Calculated properties

[PBE0-D3(BJ)] gas-phase reaction AuCl(C2Me2) → AuCl + butyne, C2Me2: 2-butyne, butyne: 2-butyne: Au-C distance to the leaving ligand in the reactant = 2.127 Å, total Wiberg-Mayer bond order to the leaving ligand = 0.71, Bader charge on the leaving ligand in the reactant = 0.19 e, electronic dissociation energy to unrelaxed fragments = 236 kJ/mol